Task: estimate the MACE-MPA-0 (machine-learned potential) result for Se substituting for O (site 1 of 2) in ramsdellite TiO2 [Pnma] (1 in 16).
Answer: ΔE_sub 4.65 eV

Task: estimate the CHGNet 0.3.0 (machine-learned potential) result for the (001) surface of CaV2O6 [C2/c] (11.1 Å film).
Answer: specific surface energy 0.40 J/m2

Task: estimate the PBEsol result for bismuth indate (11-20) [R3c, No. 161] (8.8 Å thick layer).
Answer: IP 5.82 eV

Q: What does r2SCAN give for a neutral Co-on-Cu antisite (next to 3 Al, 2 Co, 2 Cu and 2 Ti) in Ti2CoCu3Al2 [Pm] (32-atom cell, from the pure elements)?
A: The formation energy E_f is 0.15 eV.